Compound; Space group; Functional; Result
Ge₅Te₆Cl₈; P-3; r²SCAN+rVV10; "minimum plasma energy over polarizations 0.01 eV; ωp,mid/ωp,max (principal values) 1; total solar absorptance of a smooth, flat surface 65 %; visible light transmittance of a film 200 nm thick 1 %; −Re(ε)/Im(ε) at a wavelength of 555 nm 0.00; reflectance (555 nm) 27 %"
TiP2O7; P21/c; HSE06; computed energy band gap 4.8 eV